Calculations on the gas-phase ion-pair formation e⁻ + PH2(NEtMe) → PH(NEtMe)⁺ + H⁻ + e⁻ with CCSD(T)//ωB97X-D3(BJ) (remark: not checked against measurements) yield a thermochemical threshold at 0 K of 8.93 eV. With CCSD(T)//ωB97X-D3(BJ), we obtain for the gas-phase dissociative electron attachment e⁻ + C2F5Br → CF2BrCF2 + F⁻ (parent molecule: bromopentafluoroethane) (remark: not checked against measurements) a thermochemical threshold at 0 K of 1.94 eV. With PBE0-D3(BJ)//ωB97X-D3(BJ), we obtain for the gas-phase dissociative ionization e⁻ + SnMe3(OMe) → SnMe3⁺ + OCH3 + 2 e⁻ (remark: not checked against measurements) a thermochemical threshold at 0 K of 9.60 eV. Calculations on the gas-phase dissociative electron attachment e⁻ + PHMe2 → PHMe⁻ + CH3 with B2GP-PLYP-D3(BJ)//ωB97X-D3(BJ) (remark: not checked against measurements) yield a thermochemical threshold at 0 K of 2.21 eV. With ωB97M-V//ωB97X-D3(BJ), we obtain for the dissociative attachment of a free electron to TaCl₅(OH₂) (gas phase, products TaCl₄(OH₂)⁻ and Cl) (remark: not checked against measurements) a thermochemical threshold at 0 K of 1.80 eV. With ωB97M-V//ωB97X-D3(BJ), we obtain for the gas-phase dissociative ionization e⁻ + ZnMe2(py) → ZnMe2⁺ + pyridine + 2 e⁻ (py: pyridine) (remark: not checked against measurements) a thermochemical threshold at 0 K of 9.41 eV. With ωB97M-V//ωB97X-D3(BJ), we obtain for the gas-phase dissociative ionization e⁻ + SnCl2(NCMe) → SnCl2 + MeCN⁺ + 2 e⁻ (NCMe: acetonitrile) (remark: not checked against measurements) a thermochemical threshold at 0 K of 12.49 eV. With r²SCAN-D4//ωB97X-D3(BJ), we obtain for the gas-phase dissociative electron attachment e⁻ + Ni(MeCp)F → NiF + MeCp⁻ (remark: not checked against measurements; an electronic state is unsure) a thermochemical threshold at 0 K of 2.33 eV. With B2GP-PLYP-D3(BJ)//ωB97X-D3(BJ), we obtain for the gas-phase dissociative ionization e⁻ + GaH3(OH2) → GaH2(OH2)⁺ + H + 2 e⁻ (remark: not checked against measurements) a thermochemical threshold at 0 K of 9.16 eV. With ωB97M-V//ωB97X-D3(BJ), we obtain for the dissociative attachment of a free electron to WF₂Cl₃ (gas phase, products WF₂Cl₂⁻ and Cl) (remark: not checked against measurements) a thermochemical threshold at 0 K of 0.66 eV. With ωB97M-V//ωB97X-D3(BJ), we obtain for the gas-phase dissociative electron attachment e⁻ + GaMe(OH2) → Ga(OH2)⁻ (as loosely held pieces) + CH3 (remark: not checked against measurements) a thermochemical threshold at 0 K of 2.33 eV. With r²SCAN-D4//ωB97X-D3(BJ), we obtain for the gas-phase dissociative electron attachment e⁻ + Ru(EtCp)Me(CO)2 → RuMe(CO)2 + EtCp⁻ (remark: not checked against measurements) a thermochemical threshold at 0 K of 2.46 eV. Calculations on the reaction Rh(CO)₂(g) + e⁻ → Rh(CO)⁻(g) + CO⁺(g) + e⁻ with PBE0-D3(BJ)//ωB97X-D3(BJ) (remark: not checked against measurements) yield a thermochemical threshold at 0 K of 14.46 eV. With PBE0-D3(BJ)//ωB97X-D3(BJ), we obtain for the formation of the TaO⁺/I⁻ ion pair in electron collisions with free TaOI molecules (remark: not checked against measurements; a ground state's spin is unsure) a thermochemical threshold at 0 K of 7.98 eV. With ωB97M-V//ωB97X-D3(BJ), we obtain for the gas-phase dissociative ionization e⁻ + SiMe2(SMe) → SiMe2 + SMe⁺ + 2 e⁻ (remark: not checked against measurements) a thermochemical threshold at 0 K of 11.76 eV. Calculations on the gas-phase dissociative electron attachment e⁻ + Al(MeCp)Me → AlMe + MeCp⁻ with ωB97M-V//ωB97X-D3(BJ) (remark: not checked against measurements) yield a thermochemical threshold at 0 K of 0.24 eV. Calculations on the gas-phase dissociative electron attachment e⁻ + Hf(OMe)4(CO) → Hf(OMe)3(CO)⁻ + OCH3 with ωB97M-V//ωB97X-D3(BJ) (remark: not checked against measurements) yield a thermochemical threshold at 0 K of 3.82 eV. Calculations on the gas-phase ion-pair formation e⁻ + GeMeEt → GeMe⁺ + C2H5⁻ + e⁻ with B2GP-PLYP-D3(BJ)//ωB97X-D3(BJ) (remark: not checked against measurements) yield a thermochemical threshold at 0 K of 9.84 eV. With PBE0-D3(BJ)//ωB97X-D3(BJ), we obtain for the gas-phase dissociative ionization e⁻ + TaF4(OSiMe3) → TaF4 + OSiMe3⁺ (rearranged) + 2 e⁻ (remark: not checked against measurements) a thermochemical threshold at 0 K of 11.38 eV. With ωB97M-V//ωB97X-D3(BJ), we obtain for dissociative electron ionisation of an isolated RuO₂F molecule giving neutral RuO₂, F⁺ and 2 outgoing electrons (remark: not checked against measurements) a thermochemical threshold at 0 K of 21.29 eV. Calculations on the gas-phase ion-pair formation e⁻ + MoCl(PMe3) → MoCl⁻ + PMe3⁺ + e⁻ with PBE0-D3(BJ)//ωB97X-D3(BJ) (remark: not checked against measurements; a ground state's spin is unsure) yield a thermochemical threshold at 0 K of 8.19 eV. With CCSD(T)//ωB97X-D3(BJ), we obtain for the gas-phase dissociative electron attachment e⁻ + WO(OMe)2 → W(OMe)2⁻ + O (remark: not checked against measurements) a thermochemical threshold at 0 K of 7.39 eV. Calculations on the Te(SH)⁻ + SH channel of dissociative attachment to Te(SH)₂ in the gas phase with ωB97M-V//ωB97X-D3(BJ) (remark: not checked against measurements) yield a thermochemical threshold at 0 K of 0.15 eV. Calculations on the gas-phase dissociative electron attachment e⁻ + ZrCp2 → ZrCp⁻ + Cp with PBE0-D3(BJ)//ωB97X-D3(BJ) (remark: not checked against measurements) yield a thermochemical threshold at 0 K of 4.11 eV.